Calculated properties

Within mBEEF, MgPb2SbAs [Cmc21] (remark: doubtful) is found to have a directionally averaged hole effective mass (harmonic mean) of 0.133 m_0.